Computed values

crystal	space group	case	method	remark	result
OH⁻-induced splitting of the Si–N bond of the water-solvated silicon nitride cluster Si(NH2)3-NH2	-	no additional explicit H2O molecules, 1 mol/L etchant, associative route	ωB97M-V/SMD//B3LYP-D4	this method missed its lab check; the change with temperature is unreliable; with so few waters the barrier may be far off; ωB97M-V's Si-N barriers are far below those from measured etch rates	maximum Gibbs energy rise from the reactants or any minimum to a later transition state at 80 °C 84.5 kJ mol⁻¹; decadic logarithm of the Eyring–Polanyi rate per bond in s⁻¹ at 80 °C with etchant at 1 mol dm⁻³ 0.4
p(2×1)-O/Mo(110) (0.5 ML, threefold hollow)	-	C atom (bonded to 3 H and C; one of 3 alike) of intact adsorbed tBuCOOH, areal coverage of 0.89 per square nanometer	PBEsol ΔSCF on r²SCAN+rVV10 geometries	not checked against measurements; the hole is probably overscreened in this small cell; a charge-transfer final state, so the main line may lie higher	core-level C 1s binding-energy shift (relative to C bonded to 3 H and C in gaseous tBuCOOH, a mean over 3 such atoms, after adding the adsorbate-free surface's work function) 0.06 eV
zinc-blende GaP	F-43m	Sb migration by the interstitial mechanism, path: the lowest for long-range travel, charge +1	DFT-HSE06	a rival form or path lies close; not checked against measurements	migration volume ΔV_m = ∂E_m/∂P -3.8 Å3; lowest slope of migration energy vs. tensile biaxial strain in the (001) plane among hop orientations 14 meV/%; biaxial strain sensitivity of the activation energy for migration, (001) plane, tension positive, signed maximum over orientations 29 meV/%; minimum strain derivative of the migration barrier over orientations, uniaxial stress along [110] (tensile strain positive) -73 meV/%; max. dE_m/dε over orientations (uniaxial stress ∥ [110], tensile ε > 0) 86 meV/%
amorphous In-Zn oxide (In:Zn = 2:1)	-	O atom (bonded to 3 In and 1 Zn; 2.77 Å from the defect) at an O vacancy (charge +2; the missing O was bonded to 4 In; nearest metals In at 2.4 Å, In at 2.5 Å, In at 2.5 Å, In at 2.7 Å and Zn at 3.5 Å)	DFT-r2SCAN	not checked against measurements; a learned potential made the glass; without the cell's charged background, about 0.2 eV higher per unit of positive charge; with the core hole its sign may differ	O 1s XPS binding energy shift (initial-state approximation) referenced to the mean of all O sites in the defect-free film 0.55 eV; initial-state ΔBE(O 1s) vs. the same atom without the defect 0.21 eV
ordered Hf0.5Zr0.5O2	Pc	Co incorporated on the Hf sublattice, polar orthorhombic phase, Hf and Zr in alternate (001) planes, charge -2, spin 3/2, about C1 symmetry, nucleus: Zr with 7 O at 1.98 to 2.29 Å, 3.6 Å from the atom with the most spin	PBEsol on HSE06 geometries	hardly checked against measurements for such a metal; the isotropic part lacks core polarization	Zr-91 spin-dipolar hyperfine constant A_dip (A∥ = A_iso + 2A_dip) 0.28 MHz
bilayer of GaSe-type Ga2SSe (S-Ga-Ga-Se from the bottom) on GaSe in AbbA BaaB stacking	-	atomic planes listed from the bottom, A/B/C for anions, layers strained to share one in-plane unit cell	DFT (LDA)	not checked against measurements	interlayer separation measured between the facing planes of atoms 3.088 Å; electrostatic potential difference (vacuum above minus vacuum below) 195.6 mV; interlayer shear frequency ω_S in the rigid-layer model 13.8 cm⁻¹; ω_LBM (rigid layers) 27.1 cm⁻¹
Al3 Ni2	P-3m1	Ni2Al3-type (D5₁₃), [0001] uniaxial-stress tension	DFT-PBEsol	the same calculation in r2SCAN missed its lab check	theoretical tensile strength, taken at the first true-stress peak 22.7 GPa
F diffusion along the coincidence-site-lattice interface between Cu(111) and N-terminated WC-structured TaN(0001)	-	4:3 coincidence cell, rotation angle 30°, TaN strained by -0.6% and -0.6%	RPBE	the same calculation in r2SCAN missed its lab check; an idealized interface	vacancy-mediated migration barrier of substitutional F on Cu sites along [-101], as an F–vacancy pair 0.63 eV; vacancy-mediated migration barrier of substitutional F on Cu sites along [1-21], as an F–vacancy pair 0.63 eV
GaAs	F-43m	Cu on Ga's site at the As core of the perfect 60° dislocation, Burgers vector 1/2⟨110⟩, line along ⟨110⟩, glide plane (111), core structure: glide set, with a 5/7 ring and a single period, one defect per 16.0 Å of line	HSE06 on r²SCAN geometries	the same calculation in r2SCAN missed its lab check in Si	dislocation binding energy for a Fermi level 0.17 eV above the valence band maximum, positive if attractive 1.76 eV; dislocation binding energy for a Fermi level 1.08 eV above the valence band maximum, positive if attractive 0.42 eV
Ta36Si54C10 in the amorphous state	-	melted and then quenched	LDA on PBEsol geometries	some light atoms bonded to each other; a learned potential made the glass	total DOS per atom at the Fermi energy 0.42 states/(eV atom)
reaction Ni(CH3NC(CH3)NCH2)* → Ni* + CH3NC(CH3)NCH2* on Ni/Si-terminated NiSi(010) (axes b < a < c)	-	-	rev-vdW-DF2	this method missed its lab check; the barrier may be far too high, as the top wasn't joined to the reactant; no saddle, as the path falls straight to the products	activation energy along the proposed path, from the adsorbed reactant 0.37 eV
(100)-oriented Si0.5Ge0.5 (2×1 surface reconstruction, termination of 1 Cl/dimer atom)	-	one impact of a neutral 50 eV Ar atom, 75° from the surface normal, b = 1.85 Å from Cl (1.9 Å above the top) and b = 1.08 Å from Cl (2.0 Å above the top), T_slab = 0 K, depth below the uppermost host atom, negative above	r²SCAN molecular dynamics	one trajectory, not a mean	kinetic energy carried by the projectile 25.9 fs into the trajectory 50.12 eV; kinetic energy carried by the projectile 30.1 fs into the trajectory 50.00 eV; kinetic energy carried by the projectile 68.2 fs into the trajectory 46.46 eV; kinetic energy carried by the projectile 84.8 fs into the trajectory 40.54 eV; kinetic energy carried by the projectile 104 fs into the trajectory 43.12 eV; kinetic energy carried by the projectile 140.4 fs into the trajectory 42.71 eV
amorphous In-Ga mixed oxide with a molar In-to-Ga ratio of 2:1	-	In atom (bonded to 5 O; to 6 O without the defect; 2.36 Å from the defect) at interstitial H (charge -1; as a hydroxyl; nearest metals In at 2.4 Å, Ga at 2.4 Å, In at 2.6 Å, In at 2.6 Å and In at 3.1 Å)	HSE06 on r²SCAN geometries	such values missed their lab check, which had only other elements; a learned potential made the glass; metals trap two of the electrons, and in HSE06 such forms are almost never as stable as charge +1; includes a lasting rearrangement of the glass; the sign means little, as η is near 1	QCC C_Q for In-115 161 MHz
Rh atom dissolved interstitially in amorphous TiSi2O6	-	average of the lowest-energy sites of the cells	DD-PBE0 on r²SCAN geometries	not checked against measurements; a learned potential made the glass	(3+/2+) charge transition level above the VBM 2.56 eV; (2+/+) charge transition level above the VBM 3.18 eV; (+/0) charge transition level above the VBM 4.93 eV; (0/-) charge transition level above the VBM 5.60 eV
F-transfer step from adsorbed IrF2 to the Ir(100) surface, IrF2* → IrF* + F*	-	-	r²SCAN+rVV10//rev-vdW-DF2	this method puts whole depositions too far uphill	reaction energy relative to isolated adsorbed species, without coadsorbate interactions -0.83 eV
Si	-	complex formed by a substitutional Au atom and the C interstitial, minimum-energy configuration at every charge state	DD-r²SCAN	the spin is unsure	lowest eigenvalue of the elastic dipole tensor in charge state 0 (positive for lattice expansion) -6.9 eV; intermediate principal elastic dipole component, charge 0 (sign convention: positive = expansive) 4.3 eV; largest principal value of the elastic dipole tensor in charge state 0 (positive for lattice expansion) 15.4 eV
gas-phase dissociative electron attachment e⁻ + NbHEt4 → NbEt4 + H⁻	-	-	ωB97M-V//ωB97X-D3(BJ)	not checked against measurements	thermochemical threshold E_th(0 K) 1.51 eV
bixbyite In2O3	Ia-3	complex formed by C incorporated on the O sublattice and the H interstitial, net spin moment: 1 μB for charge +2, 0 μB for charge +1	HISS	it has rearranged away from the named sites; one charge is never the lowest (negative U); such values missed their lab check	vertical photoionization energy for electron emission from charge state +1 2.00 eV
aminated (001) surface of monoclinic HfO2 with 3.8 bridging NH2 and 3.8 bridging OH groups per nm²	-	O atom (in C6O6W; bonded to C; 3.3 Å above the adsorbate-free surface's top heavy atom; one of 3 alike) of reacted W(CO)6 (turned into C6H2NO6W (with NH2 from the slab, on Hf)), areal coverage of 0.95 per square nanometer	r²SCAN on r²SCAN+rVV10 geometries	the surface is metastable, as it has a lower form; other products may be lower	Bader atomic charge q(O) in the electronic ground state -1.15 e; Bader charge on O in the core-hole state, including the charge of the hole -0.69 e; adsorbate Bader electron gain in the core-hole state (overstates charge transfer) 0.13; difference between the highest and lowest initial-state O 1s shifts of like atoms 0.06 eV
InGaZnO4 (amorphous, surface OH: 6.9 nm⁻²)	-	band of the symmetric C-H stretch of CH3 bonded to C (2 modes per cell) at the reacting site before the step O-AlMe(OiPr)* + H2O → O-Al(OH)(OiPr)* + CH4 (earlier: AlMe2(OiPr) monomer binds at O-H and loses Me as CH4), simulation cell of 1.2 nm²	rev-vdW-DF2	such values missed their lab check in r2SCAN+rVV10; one small patch, and a learned potential made the glass	intensity-weighted mean harmonic frequency 2930 cm⁻¹
bare bixbyite Y2O3(111)	-	recoil ejection of O from the surface, 1.94 nm² slab at 0 K, outermost O with 3 bonds to substrate Y, launched at 10.19 eV along the outward normal, single run	r²SCAN molecular dynamics	-	O kinetic energy perpendicular to the surface at 4.94 fs 9.10 eV; O kinetic energy perpendicular to the surface at 10.41 fs 6.68 eV; O kinetic energy perpendicular to the surface at 15.8 fs 4.57 eV; O kinetic energy perpendicular to the surface at 23.86 fs 2.83 eV; O kinetic energy perpendicular to the surface at 33.86 fs 1.98 eV; O kinetic energy perpendicular to the surface at 43.33 fs 1.64 eV
protolysis of V(N(CH3)2)4 by HCOOH in the gas phase, giving V(N(CH3)2)3(HCOO) and HN(CH3)2	-	-	transition-state theory with Eckart tunneling on ωB97M-V//ωB97X-D3(BJ)	this method missed its lab check on rates; overstated, as the saddle lies below the reactants	log10 k_HPL at 100 °C (k in cm³/molecule/s) -11.7; log10 k_HPL at 200 °C (k in cm³/molecule/s) -12.4; log10 k_HPL at 300 °C (k in cm³/molecule/s) -12.9; log10 k_HPL at 400 °C (k in cm³/molecule/s) -13.2
amorphous Ga-Zn oxide (Ga:Zn = 2:1)	-	Ga atom (bonded to 4 O at 1.83 to 1.94 Å), defect-free, quenched sample 3	DFT-r2SCAN	such values missed their lab check; a learned potential made the glass	C_Q(⁷¹Ga) 20.8 MHz; EFG tensor asymmetry 0.67
bare hexagonal La2O3(0001)	-	F atom (bonded to Mo, and to 2 La of the surface; one of 2 alike) of intact adsorbed MoF6, coverage 0.83 per nm²	r²SCAN ΔSCF on r²SCAN+rVV10 geometries	not checked against measurements; partly dissociated, with a bond stretched by over 18%; at best metastable, as a reacted form is lower; a bond of the surface opens	initial-state component of the F 1s binding energy shift with respect to F bound to Mo in gaseous MoF6 -2.92 eV